Calculations on the gas-phase dissociative electron attachment e⁻ + TiI → Ti + I⁻ with PBE0-D3(BJ)//ωB97X-D3(BJ) (remark: not checked against measurements; a ground state's spin is unsure) yield a thermodynamic energy threshold E_thr at 0 K of 0.37 eV. With transition-state theory on RPBE//r2SCAN+rVV10, we obtain for the etch step H2O2(g) → H2O (near the surface, with no covalent bond to it) + O (on the site's own Si and its neighbour Ge), with the surface's Si-Ge (the named bond) parted (the first reaction of H2O2 near the Si-Ge dimer bond of (*Ge)(*GeH)(*Si)SiH) on Si0.5Ge0.5(100)-(2×1), with one H on each dimer atom (at a site where one Si atom starts bonded to H at 1.49, Si at 2.36, Ge at 2.40, Ge at 2.45 Å, 1.22 nm² cell) (remark: r2SCAN+rVV10 missed its lab check on barriers; another bond may react more easily; one random arrangement of the alloy) a log10 of the reaction rate per free site (s⁻¹) from the gas at 1 Torr and 25 °C of -11.0, a log10 of the reaction rate per free site (s⁻¹) from the gas at 1 Torr and 250 °C of -5.2 and a log10 of the reaction rate per free site (s⁻¹) from the gas at 1 Torr and 600 °C of -1.9. With RPBE, we obtain for Ti segregant at the coincidence interface between Cu(111) and β-Si3N4(0001) (one solute atom per 0.50 nm², matched at 9:1 surface cells, rotated by 0°, Si3N4 strained by -0.3% and -0.3%) (remark: the same calculation in r2SCAN missed its lab check; an idealized interface, with no sites tried inside the Si3N4; the conductor would break within itself first; the fracture surfaces are metastable; includes a transfer of charge that parted faces wouldn't have) a change in Griffith work of interfacial separation per solute atom (Rice-Wang, negative if embrittling), solute on the Si3N4 fracture surface of -0.30 eV. Calculations on the gas-phase reaction SiCl3OCH(CH3)2 → CH3CHCH2 + SiCl3OH with transition-state theory on r2SCAN-D4//PBE0-D3(BJ) with Lindemann falloff (remark: the same calculation in ωB97M-V missed its lab check on main-group rates) yield a log10 of the rate constant in s⁻¹ at 300 °C in 100 Pa of N2 of -4.7. With LAK on r2SCAN geometries, we obtain for an O atom (bonded to 1 In, 1 Ga and 1 Zn; 3.87 Å from the defect) at interstitial H (charge +1; as a hydroxyl; nearest metals Ga at 2.5 Å, Zn at 2.6 Å, Zn at 2.7 Å, In at 2.7 Å and Zn at 3.1 Å) in glassy InGaZnO4 (remark: such values missed their lab check; a learned potential made the glass) a nuclear quadrupole coupling constant C_Q of ¹⁷O of 4.48 MHz. Calculations on the splitting of the silicon–nitrogen bond of Si(NH2)2-NH in the Si(NH2)2NH(SiH2NH) ring, a molecular model of silicon nitride, on reaction with H3PO4 in water (3 further explicit waters, etchant at 1 mol/L, associative path) with r2SCAN-D4/SMD//B3LYP-D4 (remark: this method missed its lab check; ωB97M-V's Si-N barriers are far below those from measured etch rates) yield a ΔG‡(25 °C, largest rise from reactants or any earlier minimum) of 15.0 kJ mol⁻¹ and a log₁₀(k_TST/s⁻¹) per bond (25 °C, [etchant] = 1 M) of 10.2. With B3LYP-D4/C-PCM, we obtain for Si-C bond breaking by NH2O⁻ in the water-solvated Si(OH)3-CH3 cluster model of a low-permittivity organosilicate (3 further explicit waters, etchant at 1 mol/L, associative path) (remark: this method missed its lab check; B3LYP-D4 and ωB97M-V disagree, so the saddle may be misplaced) a ΔG at 25 °C from the lower to the upper of the two points defining the ωB97M-V barrier of 170.6 kJ mol⁻¹. With rev-vdW-DF2//r2SCAN+rVV10, we obtain for the reaction Ge2H6 → GeH3* + GeH3* on bare (100)-oriented Si surface reconstructed into a p(2×2) pattern of tilted dimers (1.18 nm² cell) (remark: r2SCAN+rVV10 missed its lab check on barriers; a lower path may exist) an ETS − EIS, with the adsorbed state as initial state (IS) of 0.63 eV and an ETS relative to the separated reactants of -0.04 eV. With HSE06 on r2SCAN geometries, we obtain for a Zn atom (neighbours O at 1.92, 2.05 and 2.05 Å; H at 1.66 Å; nearest metal Zn at 2.72 Å; 1.66 Å from the defect) at an O vacancy holding one H (charge -1; as H on metal; the missing O was bonded to 1 In and 3 Zn; nearest metals Zn at 1.8 Å, Zn at 2.2 Å, In at 2.3 Å, Zn at 2.5 Å and Zn at 3.1 Å) in In-Zn-O in the amorphous phase (In:Zn at. ratio 1:5) (remark: such values missed their lab check; a learned potential made the glass; it may ionize in a larger cell; metals trap two of the electrons, and in HSE06 such forms are almost never as stable as charge +1) a ⁶⁷Zn quadrupole coupling C_Q (eQV_zz/h) of -12.6 MHz and an asymmetry parameter η of the electric field gradient tensor of 0.75. Calculations on a Ga atom (neighbours O at 1.85, 1.86 and 1.88 Å; H at 1.60 Å; nearest metal In at 2.97 Å; 1.6 Å from the defect) at an O vacancy holding one H (charge -1; as H on metal; the missing O was bonded to 1 In, 1 Ga and 1 Zn; nearest metals Ga at 2.0 Å, In at 2.1 Å, Zn at 2.4 Å, In at 3.2 Å and Zn at 3.5 Å) in amorphous InGaZnO_x (In/Ga/Zn molar ratio 1/1/4) with r2SCAN (remark: not checked against measurements; a learned potential made the glass; it may ionize in a larger cell; metals trap two of the electrons, and in HSE06 such forms are almost never as stable as charge +1; without the cell's charged background, about 0.2 eV higher per unit of positive charge; with the core hole its sign may differ) yield an initial-state Ga 1s core-level binding energy shift relative to the Ga average in the defect-free film of -0.01 eV and a Ga 1s binding energy shift in the initial-state approximation, relative to the same atom without the defect of 0.05 eV. Calculations on AlH(CH3)2Br(a) → Al(CH3)2Br(a) + H(a) on the Al-terminated (110) face of Al3Ti with r2SCAN+rVV10//rev-vdW-DF2 (remark: this method puts whole depositions too far uphill; an adsorbate has partly split) yield a reaction energy E_rxn, non-interacting separate adsorbates of 0.20 eV. Calculations on the gas-phase reaction Ga(NMe2)2(OH) → Ga(NMe2)2 + OH with r2SCAN-D4//PBE0-D3(BJ) (remark: not checked against measurements) yield a bond dissociation energy at 298 K (as an enthalpy) of 414.2 kJ mol⁻¹. Calculations on the gas-phase dissociation MoCpCl(CO)⁺ → MoCpCl + CO⁺ with ωB97M-V//ωB97X-D3(BJ) (remark: not checked against measurements; a ground state's spin is unsure) yield a ΔE_diss(0 K) of 8.58 eV. Calculations on MoO2Cl2 adsorbed on a full inhibitor layer of butanoic acid (bound by nPrCOOH + NH2* → C4H7O2* + NH3; 4.3 per nm²) on amorphous Si3N4 with 4.3 NH2 and 4.3 NH per nm² (1.16 nm² cell, gas at 10 Pa) with transition-state theory on optB88-vdW//r2SCAN+rVV10 (remark: not checked against measurements; one patch of a glass that a learned potential made; the slab has a lower form; with estimated vibrations) yield a log10 of the equilibrium fractional coverage by the intact molecule at 400 °C, ignoring reactions of -6.1. With r2SCAN+rVV10 on rev-vdW-DF2 geometries, we obtain for an ordered monolayer of the thiol C6H6S (R-SH → RS* + ½ H2, R = phenyl) on bare Cu(100) substrate (5.26 molecules per nm², 2 per cell) (remark: not checked against measurements) a substrate work function before coating of 4.66 eV. Calculations on the point defect Hf_{Cu} in θ-CuAl2 (I4/mcm) with PBEsol (remark: not checked against measurements) yield an Ω_rel of 19.2 Å^3, a formation energy sensitivity to equibiaxial tensile strain in the (001) plane, ∂E_form/∂ε of -135 meV/% and a strain coefficient of the formation energy for uniaxial stress along [100], tension positive of -44 meV/%.